DFT results

transition-state theory on optB88-vdW//r2SCAN+rVV10 predicts that the reaction [C2H3O2]* + Hf(MeCp)2Me(OMe) → Me* + [C2H3O2]Hf(MeCp)2(OMe) (Hf(MeCp)2Me(OMe) = methoxo(methyl)bis(methylcyclopentadienyl)hafnium) at a full inhibitor layer of acetic acid (bound by AcOH + NH2* → C2H3O2* + NH3; 4.3 per nm²), less one molecule per cell, on amorphous Si₃N₄ surface with 4.3 NH₂ nm⁻² and 4.3 NH nm⁻² (1.16 nm² slab cell, gas phase at 10 Pa) (remark: not checked against measurements; an unconfirmed saddle; its edge-sharing tetrahedra may be unusually reactive; one patch of a glass that a learned potential made; the slab has a lower form; with estimated vibrations) has a log10 of the net rate per site in s⁻¹, ignoring competing reactions (150 °C) of -17.8, a log10 of the net rate per site in s⁻¹, ignoring competing reactions (250 °C) of -15.2 and a log10 of the net rate per site in s⁻¹, ignoring competing reactions (350 °C) of -13.5.

transition-state theory on optB88-vdW//r2SCAN+rVV10 gives the reaction [C2H5S]* + HfCp(NMe2)3 → NMe2* + [C2H5S]Hf(C5H5)(NMe2)2 (HfCp(NMe2)3 = (cyclopentadienyl)tris(dimethylamido)hafnium) at a full inhibitor layer of diethyl sulfide (bound by Et2S → C2H5S* + C2H5*; 2.7 per nm²) on bare (110) face of tungsten (1.48 nm² slab cell, gas phase at 10 Pa) (remark: not checked against measurements; from a constrained structure, not a true saddle; the final products' energy is unknown; with estimated vibrations) a log10 of the net rate per site in s⁻¹, ignoring competing reactions (150 °C) of -29.5, a log10 of the net rate per site in s⁻¹, ignoring competing reactions (250 °C) of -25.2 and a log10 of the net rate per site in s⁻¹, ignoring competing reactions (350 °C) of -22.3.

transition-state theory on rev-vdW-DF2//r2SCAN+rVV10 predicts that the reaction C2H6ClOSi* + H* → C2H7ClOSi at a full inhibitor layer of dichlorodimethylsilane (bound by SiMe2Cl2 + H* → SiC2H6Cl* + HCl; 3.6 per nm²) on amorphous Al₂O₃ with 7.2 OH/nm² (1.11 nm² surface unit cell) (remark: r2SCAN+rVV10 missed its lab check on layers' densities and losses; one patch of a glass that a learned potential made; the loss may only thin the layer; the slab has a lower form) has a log10 of the net rate per site in s⁻¹, ignoring competing reactions (150 °C) of 6.7, a log10 of the net rate per site in s⁻¹, ignoring competing reactions (250 °C) of 8.0, a log10 of the net rate per site in s⁻¹, ignoring competing reactions (350 °C) of 8.8 and a log10 of the net rate per site in s⁻¹, ignoring competing reactions (450 °C) of 9.4.

transition-state theory on HSE06-D3(BJ)//r2SCAN+rVV10 predicts that the reaction Ru(tmm)(CO)3 → Ru(tmm)(CO)2* + CO (Ru(tmm)(CO)3 = tricarbonyl(trimethylenemethane)ruthenium) at a full inhibitor layer of aniline (bound by aniline + OH* → C6H6N* + H2O; 2.7 per nm²), less one molecule per cell, on amorphous TiO₂ with 4.1 OH/nm² (1.46 nm² slab cell, gas phase at 10 Pa) (remark: not checked against measurements; an unconfirmed saddle; one patch of a glass that a learned potential made; with estimated vibrations) has a log10 of the net rate per site in s⁻¹, ignoring competing reactions (150 °C) of -10.4, a log10 of the net rate per site in s⁻¹, ignoring competing reactions (250 °C) of -8.6 and a log10 of the net rate per site in s⁻¹, ignoring competing reactions (350 °C) of -7.3.

transition-state theory on r2SCAN+rVV10 gives the reaction [C2H3O2]* + Ru(EtCp)(dmpd) → dmpd* + [C2H3O2]Ru(EtCp)* (Ru(EtCp)(dmpd) = (2,4-dimethylpentadienyl)(ethylcyclopentadienyl)ruthenium) at a full inhibitor layer of acetic acid (bound by AcOH + OH* → C2H3O2* + H2O; 3.4 per nm²) on amorphous SiO₂ with 4.1 OH/nm² (1.45 nm² slab cell, gas phase at 10 Pa) (remark: not checked against measurements; a higher saddle may lie on the way; crowded by its periodic images; from a constrained structure, not a true saddle; one patch of a glass that a learned potential made; the slab has a lower form; with estimated vibrations) a log10 of the net rate per site in s⁻¹, ignoring competing reactions (150 °C) of -29.1, a log10 of the net rate per site in s⁻¹, ignoring competing reactions (250 °C) of -23.9 and a log10 of the net rate per site in s⁻¹, ignoring competing reactions (350 °C) of -20.3.

transition-state theory on rev-vdW-DF2//r2SCAN+rVV10 gives the reaction CoCp(CO)2 → Co(C5H5)(CO)* + CO* (CoCp(CO)2 = dicarbonyl(cyclopentadienyl)cobalt) at a full inhibitor layer of acetylacetone (enol) (bound by Hacac → C5H7O2* + ½ H2; 2.5 per nm²), less one molecule per cell, on bare (0001) face of ruthenium (1.57 nm² slab cell, gas phase at 10 Pa) (remark: not checked against measurements; from a constrained structure, not a true saddle; its electronic state is in doubt; with estimated vibrations) a log10 of the net rate per site in s⁻¹, ignoring competing reactions (150 °C) of 4.3, a log10 of the net rate per site in s⁻¹, ignoring competing reactions (250 °C) of 4.2 and a log10 of the net rate per site in s⁻¹, ignoring competing reactions (350 °C) of 4.1.

transition-state theory on r2SCAN+rVV10 predicts that the reaction O-H* + HfCp(NMe2)3 → O-Hf(C5H5)(NMe2)2* + HNMe2 (HfCp(NMe2)3 = (cyclopentadienyl)tris(dimethylamido)hafnium) at a full inhibitor layer of butylamine (bound by BuNH2 + OH* → C4H10N* + H2O; 4.2 per nm²) on amorphous HfO₂ with 6.7 OH/nm² (1.19 nm² slab cell, gas phase at 10 Pa) (remark: not checked against measurements; a higher saddle may lie on the way; a spectator ligand has slipped on or left its metal; a surface atom is drawn up, over an unknown barrier; from a constrained structure, not a true saddle; one patch of a glass that a learned potential made; the separated products may be too high; the true top may be higher; with estimated vibrations) has a log10 of the net rate per site in s⁻¹, ignoring competing reactions (150 °C) of -35.3, a log10 of the net rate per site in s⁻¹, ignoring competing reactions (250 °C) of -30.0 and a log10 of the net rate per site in s⁻¹, ignoring competing reactions (350 °C) of -26.3.

transition-state theory on rev-vdW-DF2//r2SCAN+rVV10 predicts that the reaction [C4H9S]* + Mo(C6H6)2 → [C4H9S]Mo(C6H6)* + C6H6 at a full inhibitor layer of butanethiol (bound by BuSH → C4H9S* + ½ H2; 5.6 per nm²) on clean TiN (100) facet (1.78 nm² slab cell, gas phase at 10 Pa) (remark: not checked against measurements; a structure isn't fully relaxed; from a constrained structure, not a true saddle; its electronic state is in doubt; the final products' energy is unknown; the reference layer relaxed to a lower form; with estimated vibrations) has a log10 of the net rate per site in s⁻¹, ignoring competing reactions (150 °C) of -67.7, a log10 of the net rate per site in s⁻¹, ignoring competing reactions (250 °C) of -54.7 and a log10 of the net rate per site in s⁻¹, ignoring competing reactions (350 °C) of -45.9.

transition-state theory on optB88-vdW//r2SCAN+rVV10 predicts that the reaction MoO2Cl2 → MoO2Cl* + Cl* at a full inhibitor layer of acetylacetone (enol) (bound by Hacac → C5H7O2* + ½ H2; 3.3 per nm²) on bare (110) face of molybdenum (1.54 nm² slab cell, gas phase at 10 Pa) (remark: not checked against measurements; an unconfirmed saddle; the adsorbed precursor is ionized, so this holds only at about one per cell; the product can fall back, so it assumes a further step that takes 1 s; with estimated vibrations) has a log10 of the net rate per site in s⁻¹, ignoring competing reactions (250 °C) of -19.2, a log10 of the net rate per site in s⁻¹, ignoring competing reactions (400 °C) of -18.1 and a log10 of the net rate per site in s⁻¹, ignoring competing reactions (550 °C) of -17.4.

transition-state theory on rev-vdW-DF2//r2SCAN+rVV10 gives the reaction MoCl5 → MoCl4* + Cl* at a full inhibitor layer of acetylacetone (enol) (bound by Hacac → C5H7O2* + ½ H2; 2.7 per nm²) on bare (0001) face of cobalt (1.47 nm² slab cell, gas phase at 10 Pa) (remark: not checked against measurements; a product has no bond to the surface, and might desorb; each molecule is taken to wait as the bound ion; from a constrained structure, not a true saddle; the adsorbed precursor is ionized, so this holds only at about one per cell; the product can fall back, so it assumes a further step that takes 1 s; the top may be a constrained point on the way into the layer; with estimated vibrations) a log10 of the net rate per site in s⁻¹, ignoring competing reactions (250 °C) of -4.2, a log10 of the net rate per site in s⁻¹, ignoring competing reactions (400 °C) of -6.4 and a log10 of the net rate per site in s⁻¹, ignoring competing reactions (550 °C) of -7.8.

transition-state theory on optB88-vdW//r2SCAN+rVV10 gives the reaction O-H* + SiMe2(NMe2)2 → O-SiMe2(NMe2)* + HNMe2 (with further changes of bonds; SiMe2(NMe2)2 = bis(dimethylamino)dimethylsilane) on W native oxide, modeled as a-WO₃ with 4.1 OH/nm² (1.46 nm² slab cell, gas phase at 10 Pa) (remark: r2SCAN+rVV10 missed its lab check on sticking probabilities; a lower path may exist; one patch of a glass that a learned potential made; other bonds change too; the saddle may be that of another motion) a log10 of the net rate per site in s⁻¹, ignoring competing reactions (150 °C) of 4.3, a log10 of the net rate per site in s⁻¹, ignoring competing reactions (250 °C) of 4.3, a log10 of the net rate per site in s⁻¹, ignoring competing reactions (350 °C) of 4.2 and a log10 of the net rate per site in s⁻¹, ignoring competing reactions (450 °C) of 4.2.

transition-state theory on r2SCAN+rVV10 gives the reaction O-[C3H9Si]* + HfCl4 → O-HfCl3* + [C3H9Si]Cl at a full inhibitor layer of (dimethylamino)trimethylsilane (bound by SiMe3(NMe2) + H* → SiC3H9* + C2H7N; 3.4 per nm²) on amorphous InGaZnO4 with 6.9 OH per nm² (1.16 nm² cell, gas at 10 Pa) (remark: not checked against measurements; one patch of a glass that a learned potential made; the slab has a lower form; with estimated vibrations) a log10 of the net rate per site in s⁻¹, ignoring competing reactions (150 °C) of -20.0, a log10 of the net rate per site in s⁻¹, ignoring competing reactions (250 °C) of -16.6 and a log10 of the net rate per site in s⁻¹, ignoring competing reactions (350 °C) of -14.3.

transition-state theory on rev-vdW-DF2//r2SCAN+rVV10 gives the reaction CoCp2 → C10H9Co* + H* (by C-H scission; CoCp2 = bis(cyclopentadienyl)cobalt) at a full inhibitor layer of aniline (bound by aniline → C6H6N* + ½ H2; 5.4 per nm²), less one molecule per cell, on bare (111) face of copper (1.48 nm² slab cell, gas phase at 10 Pa) (remark: not checked against measurements; a higher saddle may lie on the way; an unconfirmed saddle; assumes that the H is carried off; with estimated vibrations) a log10 of the net rate per site in s⁻¹, ignoring competing reactions (150 °C) of -36.8, a log10 of the net rate per site in s⁻¹, ignoring competing reactions (250 °C) of -30.0 and a log10 of the net rate per site in s⁻¹, ignoring competing reactions (350 °C) of -25.4.

transition-state theory on rev-vdW-DF2//r2SCAN+rVV10 gives the reaction O-H* + HfCp(OMe)3 → O-Hf(C5H5)(OMe)2* + MeOH (HfCp(OMe)3 = (cyclopentadienyl)trimethoxohafnium) on amorphous Ta₂O₅ with 4.7 OH/nm² (1.27 nm² slab cell, gas phase at 10 Pa) (remark: this method missed its lab check on sticking probabilities; includes a rearrangement of the surface; one patch of a glass that a learned potential made; the slab has a lower form; with estimated vibrations) a log10 of the net rate per site in s⁻¹, ignoring competing reactions (150 °C) of 4.1, a log10 of the net rate per site in s⁻¹, ignoring competing reactions (250 °C) of 4.1, a log10 of the net rate per site in s⁻¹, ignoring competing reactions (350 °C) of 3.9 and a log10 of the net rate per site in s⁻¹, ignoring competing reactions (450 °C) of 3.0.

transition-state theory on HSE06-D3(BJ)//r2SCAN+rVV10 gives the reaction O-H* + Ru(EtCp)2 → O-Ru(EtCp)* + EtCpH (Ru(EtCp)2 = bis(ethylcyclopentadienyl)ruthenium) at a full inhibitor layer of (dimethylamino)trimethylsilane (bound by SiMe3(NMe2) + H* → SiC3H9* + C2H7N; 3.0 per nm²) on hydroxylated ZrO₂(1̄11) in the monoclinic phase, with 4.5 bridging OH/nm² (1.33 nm² slab cell, gas phase at 10 Pa) (remark: not checked against measurements; from a constrained structure, not a true saddle; the final products' energy is unknown; with estimated vibrations) a log10 of the net rate per site in s⁻¹, ignoring competing reactions (150 °C) of -68.5, a log10 of the net rate per site in s⁻¹, ignoring competing reactions (250 °C) of -55.7 and a log10 of the net rate per site in s⁻¹, ignoring competing reactions (350 °C) of -47.1.

transition-state theory on r2SCAN+rVV10 predicts that the reaction Ru(dmbd)(CO)3 → Ru(dmbd)(CO)2* + CO (Ru(dmbd)(CO)3 = tricarbonyl(2,3-dimethylbutadiene)ruthenium) on silicon (100) surface, 2×1 dimer reconstruction, with one chlorine atom on each dimer atom (1.18 nm² slab cell, gas phase at 10 Pa) (remark: this method missed its lab check on sticking probabilities; the saddle may be that of another motion) has a log10 of the net rate per site in s⁻¹, ignoring competing reactions (150 °C) of -16.2, a log10 of the net rate per site in s⁻¹, ignoring competing reactions (250 °C) of -13.1, a log10 of the net rate per site in s⁻¹, ignoring competing reactions (350 °C) of -10.9 and a log10 of the net rate per site in s⁻¹, ignoring competing reactions (450 °C) of -9.3.

transition-state theory on optB88-vdW//r2SCAN+rVV10 predicts that the reaction Mo(C6H6)2 → Mo(C6H6)* + C6H6 on Cu₂O(100) surface bearing 5.6 bridging OH groups per nm², representing the native oxide of copper (1.43 nm² slab cell, gas phase at 10 Pa) (remark: r2SCAN+rVV10 missed its lab check on sticking probabilities; a higher saddle may lie on the way; a lower path may exist; a structure isn't fully relaxed; an unconfirmed saddle; its electronic state is in doubt; with estimated vibrations) has a log10 of the net rate per site in s⁻¹, ignoring competing reactions (150 °C) of -7.1, a log10 of the net rate per site in s⁻¹, ignoring competing reactions (250 °C) of -5.6, a log10 of the net rate per site in s⁻¹, ignoring competing reactions (350 °C) of -4.5 and a log10 of the net rate per site in s⁻¹, ignoring competing reactions (450 °C) of -3.7.

transition-state theory on HSE06-D3(BJ)//r2SCAN+rVV10 gives the reaction O-H* + Ru(EtCp)2 → O-Ru(EtCp)* + EtCpH (Ru(EtCp)2 = bis(ethylcyclopentadienyl)ruthenium) at a full inhibitor layer of acetylacetone (enol) (bound by Hacac + OH* → C5H7O2* + H2O; 2.8 per nm²), less one molecule per cell, on OH-terminated wz-CoO(0001), 5.7 bridge-bonded OH per nm², a model for cobalt's native oxide (1.40 nm² slab cell, gas phase at 10 Pa) (remark: not checked against measurements; an unconfirmed saddle; other bonds change too; with estimated vibrations) a log10 of the net rate per site in s⁻¹, ignoring competing reactions (150 °C) of -30.7, a log10 of the net rate per site in s⁻¹, ignoring competing reactions (250 °C) of -25.0 and a log10 of the net rate per site in s⁻¹, ignoring competing reactions (350 °C) of -21.2.